First-principles data

r²SCAN+SOC predicts that rhombohedral Ca3GaN3 [#160] has a hole-band spin splitting of 1 meV and a conduction-band spin splitting of 0.00 meV.
r²SCAN+SOC gives monoclinic C16H12I2N4 [#14] a hole-band spin splitting of 0.00 meV, a spin-splitting parameter α of the valence band of 0.00 eV Å, a conduction-band spin splitting of 0.00 meV and a spin-splitting coefficient αCB of 0.00 eV Å.
r²SCAN+SOC predicts that monoclinic AsOF [#4] has a hole-band spin splitting of 7 meV, a conduction-band spin splitting of 40 meV and a spin-splitting coefficient αCB of 0.16 eV Å.
r²SCAN+SOC gives trigonal NaLa(SO4)2·H2O [#152] a hole-band spin splitting of 2 meV and a conduction-band spin splitting of 10 meV.
r²SCAN+SOC predicts that warwickite-type MgGaO(BO3) has a hole-band spin splitting of 0.00 meV, a spin-splitting parameter α of the valence band of 0.00 eV Å, a conduction-band spin splitting of 0.00 meV and a spin-splitting coefficient αCB of 0.00 eV Å.
r²SCAN+SOC gives tetragonal Sr3PbF8 [#139] a hole-band spin splitting of 0.00 meV, a spin-splitting parameter α of the valence band of 0.00 eV Å, a conduction-band spin splitting of 0.00 meV and a spin-splitting coefficient αCB of 0.00 eV Å.
r²SCAN+SOC predicts that tetragonal RbLaSi(CN2)4 [#82] has a hole-band spin splitting of 0.00 meV and a conduction-band spin splitting of 33 meV.
r²SCAN+SOC predicts that CsK4CuAs2 [P63/mmc] has a hole-band spin splitting of 0.00 meV, a spin-splitting parameter α of the valence band of 0.00 eV Å, a conduction-band spin splitting of 0.00 meV and a spin-splitting coefficient αCB of 0.00 eV Å.
r²SCAN+SOC gives C6H16Cl2N12O [Cmc21] a hole-band spin splitting of 1 meV and a conduction-band spin splitting of 0.00 meV.
r²SCAN+SOC gives orthorhombic K7O2I3 [#65] a hole-band spin splitting of 0.00 meV, a spin-splitting parameter α of the valence band of 0.00 eV Å, a conduction-band spin splitting of 0.00 meV and a spin-splitting coefficient αCB of 0.00 eV Å.
r²SCAN+SOC gives trigonal tribarium diantimonide [#164] a hole-band spin splitting of 0.00 meV, a spin-splitting parameter α of the valence band of 0.00 eV Å, a conduction-band spin splitting of 0.00 meV and a spin-splitting coefficient αCB of 0.00 eV Å.
r²SCAN+SOC gives tetragonal CsLi2I3 [#115] a hole-band spin splitting of 20 meV, a spin-splitting parameter α of the valence band of 0.23 eV Å and a conduction-band spin splitting of 0.00 meV.
r²SCAN+SOC predicts that tetragonal RaCuSF [#129] has a hole-band spin splitting of 0.00 meV, a spin-splitting parameter α of the valence band of 0.00 eV Å, a conduction-band spin splitting of 0.00 meV and a spin-splitting coefficient αCB of 0.00 eV Å.
r²SCAN+SOC gives CaGa2O4 [Fd-3m] a hole-band spin splitting of 0.00 meV, a spin-splitting parameter α of the valence band of 0.00 eV Å, a conduction-band spin splitting of 0.00 meV and a spin-splitting coefficient αCB of 0.00 eV Å.
r²SCAN+SOC gives tetragonal Cu9In11Se20 [#82] a hole-band spin splitting of 2 meV and a conduction-band spin splitting of 8 meV.
r²SCAN+SOC predicts that KIO4 [I41/a] has a hole-band spin splitting of 0.00 meV, a spin-splitting parameter α of the valence band of 0.00 eV Å, a conduction-band spin splitting of 0.00 meV and a spin-splitting coefficient αCB of 0.00 eV Å.